First-principles data

Q: What does HSE06 give for MnAg$_{2}$O$_{4}$Cl (P4/nmm, tetragonal)?
A: The computed bandgap energy is 0.69 eV.